Computed values

- saddle point for the gas-phase GeH3Cl + SiH4 → GeH4 + SiH3Cl ligand-exchange reaction, singlet-state reaction: ωB97X-D3(BJ) Si-Cl distance (forming bond) 2.51 Å, Si-Cl Mayer bond order (forming bond) 0.49
- pristine rutile SnO2(110) after substitution of 2 Br for each of 0.8 O/nm², reaction O(surface) + Br2(g) → 2 Br(surface) + 1/2 O2(g), surface unit cell of 1.29 nm²: HSE06//r²SCAN+rVV10 (remark: not checked against measurements; sensitive to the slab's thickness) mean reaction energy (from zero up to this coverage) -0.66 eV
- o-Hf0.5Zr0.5O2 (Pca2₁, polar) with 1.56% of O sites vacant and uncompensated, coherent with the (111) plane of the polar phase at +2% biaxial strain, in its own most stable orientation, one SQS supercell (Hf16Zr16O63): DFT-r2SCAN (remark: not checked against measurements) calculated band gap (counting any defect levels) 1.78 eV
- orthorhombic ordered Mg0.5Zn0.5O (Pmc21), Ar_i, ordered phase of the alloy: r²SCAN with HSE06 band edges (remark: the carriers may be the host's own; a lower state may be missing; a further charge may be stable) lowest stable charge 0.00 e
- amorphous Ga-Zn oxide (Ga:Zn = 1:5), Ga atom (bonded to 4 O; 3.76 Å from the defect) at an O vacancy with one H 2.5 Å away (charge -1; as H on metal; the missing O was bonded to 1 Ga and 3 Zn; the metals nearest to the vacant site are Ga at 1.6 Å, Zn at 1.6 Å, Zn at 1.7 Å, Zn at 2.5 Å and Ga at 3.2 Å): LAK on r²SCAN geometries (remark: such values missed their lab check; a learned potential made the glass; metals trap two of the electrons, and in HSE06 such forms are almost never as stable as charge +1) quadrupole coupling C_Q of ⁷¹Ga -11.8 MHz
- breaking of the Si–O bond of Si(OH)2–O by H3PO4 accompanied by H3O⁺ in aqueous solution, in the Si(OH)2O(SiH2O) ring representing strained SiO2, microsolvated by 3 additional H2O, c(preassociated etchant) = 1 mol/L, associative path: ωB97M-V/SMD//B3LYP-D4 (remark: this method missed its lab check) Gibbs energy barrier at 25 °C (largest rise from the reactants or any minimum reached first) 33.1 kJ/mol, log10 of the Eyring rate per bond in s⁻¹ (25 °C, 1 mol/L of preassociated etchant) 7.0
- SiO2 on (001)-oriented Si0.75Ge0.25 strained to match the silicon lattice, Si atom (bonded to 2 Si at 2.34 to 2.36 Å and 1 Ge at 2.49 Å; 2.1 Å from the defect's centre; 7.8 Å into the Si0.75Ge0.25 from the interface) at a Si vacancy (charge -1; spin moment 1 μB; 8.9 Å into the Si0.75Ge0.25 from the interface) in a stack: r²SCAN ΔSCF on HSE06 geometries (remark: atoms' shifts narrowly missed their lab check; one small model of the interface; the alloy is an ordered stand-in; the mean of any spin-split line; the frozen core made Si's shifts 12% too large in test molecules) core-level Si 2p binding-energy shift (relative to the same atom without the defect) -0.62 eV
- amorphous phase of In-Ga-Zn-O with 2:1:1 cation stoichiometry, O atom (bonded to 2 In, 1 Ga and 1 Zn; 3.38 Å from the defect) at an O vacancy with one H 2.6 Å away (charge -1; as H on metal; the missing O was bonded to 1 In, 1 Ga and 2 Zn; the metals nearest to the vacant site are Ga at 1.6 Å, In at 1.7 Å, Zn at 2.2 Å, Zn at 2.3 Å and Zn at 3.6 Å): LAK on r²SCAN geometries (remark: such values missed their lab check; a learned potential made the glass; metals trap two of the electrons, and in HSE06 such forms are almost never as stable as charge +1) quadrupole coupling C_Q of ¹⁷O -1.36 MHz
- t-HfO2 (112) slab in vacuum (P42/nmc, 8 cation layers), indexing cell 3.6 Å × 3.6 Å × 5.2 Å, HF uptake of 1 per 36 Å² per side: one-shot HSE06 on r²SCAN+rVV10 orbitals and geometries (remark: not checked against measurements; the bare film is only metastable; it may have no barrier to the lower form; only metastable) energy change from the bare film (per HF taken up, negative if favorable) -3.098 eV
- surface reaction N2O_ads → NO_ads + N_ads on Rh(111) with 6.0 × 10¹⁴ cm⁻² of preadsorbed Cl, 1.01 nm² surface supercell: RPBE//rev-vdW-DF2 (remark: the barrier may be too high, as the path starts above the reactants' lowest state) activation barrier from the adsorbed reactant 0.89 eV, reverse activation barrier from the separately adsorbed products 1.40 eV, energy of the transition state relative to the gas-phase reactant 0.93 eV, energy of the transition state less that on the clean surface, both relative to the gas 0.34 eV
- ordered Hf0.5Zr0.5O2 (Pc), F_O–La_Hf center, polar orthorhombic phase, Hf and Zr in alternate (001) planes, charge +1, spin 1/2, on the O site with 1 Hf and 2 Zr at a mean 2.11 Å, about C1 symmetry, nucleus: Zr with 7 O at 2.02 to 2.29 Å, 4.02 Å from the atom with the most spin: DFT-HSE06 (remark: a lower, rearranged state exists) net f spin on the atom (in its PAW sphere) 0.001 electrons
- Ga_Al defect near the interface between amorphous Al2O3 and the amorphous In3GaZn2O8 beneath it, 1.2 Å deep in the a-Al2O3 layer measured from interface 2, bonded to 4 O: DFT-HSE06 (remark: one site in one model; shallow levels aren't counted) stable charge across the gap of amorphous In3GaZn2O8 0.00 e
- diamond cubic Si (Fd-3m), Bi_Si–v_Si center, charge +1, spin 1, about Cs symmetry, nucleus: Si with 4 Si at 2.36 Å, 5.92 Å from the atom with the most spin, mean of 2 alike: r²SCAN on HSE06 geometries (remark: the ground state is unsure; the isotropic part lacks core polarization) isotropic ²⁹Si hyperfine coupling a -5.43 MHz, axial ²⁹Si hyperfine coupling b (A∥ = a + 2b) -1.18 MHz
- clean (10-10)-oriented GaN surface, surface Ga atom (bonded to 3 N, and to W of the adsorbate; 0.1 Å above the adsorbate-free surface's top heavy atom) beside reacted W(CO)6 (split into C6O5W (on Ga and N) and O (on Ga)), areal coverage of 1.01 per square nanometer: PBEsol ΔSCF on r²SCAN+rVV10 geometries (remark: its lab check passed, but had no case like this; its calibration, in a metal, may not carry over; other products may be lower) core-level Ga 2p3/2 binding energy (from the vacuum level of the adsorbate-free surface, calibrated to one measured line) 1122.13 eV
- cleavage reaction N2H4(a) → 2 NH2(a) on the N(CH3)2-covered Mo(110) facet (4.5 N(CH3)2 per square nanometre), 1.12 nm² surface supercell: rev-vdW-DF2 (remark: this method missed its lab check on clean surfaces' barriers; the barrier may be too high, as the path starts above the reactants' lowest state; the layer rearranges into a higher form than its reference, and a lower one may exist; any barrier to entering the layer is left out) energy of the transition state relative to the gas-phase reactant 0.14 eV
- bare InAs(110) surface, reaction Bi (adatom) + As (top layer) → Bi (top layer) + As (adatom) (incorporation of an adatom), surface cell area 1.57 nm²: r²SCAN+rVV10 Bader charge of the Bi atom (as an adatom) 0.06 e, Bader charge of the Bi atom (in the top layer) -0.26 e
- CH2CHCH on Ir(100): rev-vdW-DF2 shortest bond from adsorbate C to surface Ir 2.04 Å, shortest bond from adsorbate H to surface Ir 1.86 Å, longest C-H bond length within the adsorbate 1.19 Å, longest C-C bond length within the adsorbate 1.47 Å
- cubic ZrC (Fm-3m), Mo_i: DFT-r2SCAN Bader charge of Mo 0.98 e, magnetic moment of Mo 0 μB, relaxation volume 27.0 Å³, shortest Mo-C distance 1.98 Å, shortest Mo-Zr distance 2.49 Å
- monoclinic (P21/c) HfO2 with Y on 6.25% of the cation sites, Ce on 3.12% of the cation sites and compensating vacancies on 1.56% of the O sites, stress-free, one quasi-random Hf29Y2CeO63 cell: r²SCAN+rVV10 (remark: not checked against measurements) Hill bulk modulus 184 GPa, Hill shear modulus 97 GPa
- amorphous SiO2 terminated with free OH groups at 1.4 per nm², etch step (*O)2SiF2 + Cl2(g) → (*O)SiClF2 + *OCl (Cl2 breaking the Si-O back bond; once the site has reacted with 1 HF), reacting Si: initial d(Si-F) = 1.58, 1.58 Å, d(Si-O) = 1.59, 1.61 Å, 1.61 Å bond broken, 1.45 nm² supercell: HSE06-D3(BJ)//r²SCAN+rVV10 (remark: r2SCAN+rVV10 missed its lab check on barriers; a lower path may exist; one patch of a glass that a learned potential made; one site of one small amorphous model; other bonds change too; the surface is metastable, as it has a lower form) activation barrier (from the adsorbed state) 3.08 eV, transition-state energy (relative to the separated reactants) 2.71 eV, reverse barrier 2.19 eV, overall barrier (largest rise from any state to a later one) 3.08 eV
- Si–Si bond cleavage by water in the Si cluster model SiH(SiH3)2-SiH3 in the aqueous phase, 1 extra explicit H2O, pure water, direct path, no adduct: DLPNO-CCSD(T)/CBS//B3LYP-D4 plus ωB97M-V/SMD solvation (remark: this method missed its lab check; the change with temperature is unreliable; a structure keeps a stray imaginary mode) log10 of the Eyring rate per bond in s⁻¹ (80 °C, in pure water) -14.6, log10 of the Eyring rate per bond in s⁻¹ (160 °C, in pure water) -10.7
- bixbyite Dy2O3, Hf_Dy, site 8a, first shell 6 × O at 2.28 Å on average, μ_i = μ_i(elemental): r²SCAN with HSE06 band edges (remark: a lower state may be missing; the guest's 4f shell is frozen; not checked against measurements) formation energy with Fermi level in mid gap -0.81 eV
- otherwise clean Ge(001)-2×1, strained by +1.5% in its plane, reaction PH2* → PH* + H* (decomposition of an adsorbed fragment; the group's H moves to a surface Ge atom that is two bonds from its site, and its P atom bonds to a surface Ge atom that is two bonds from its site) at the two atoms of one dimer (Ge-PH2 and Ge-H), 2.64 nm² cell: r²SCAN+rVV10 (remark: not checked against measurements; a state with two lone dangling bonds may have a lower, spin-polarized form) reaction energy 0.38 eV
- fluorinated wurtzite ZnO(0001), with 5.6 bridging F per nm², recoil ejection of O from the surface, O atom 1.69 Å below the topmost atom, with 4 O-Zn bonds to the surface, 8.959 eV recoil along the outward surface normal, 1.08 nm² cell, 0 K, single trajectory: r²SCAN molecular dynamics force pulling the O back (at 58.63 fs) 0.57 eV/Å, force pulling the O back (at 76.62 fs) 0.31 eV/Å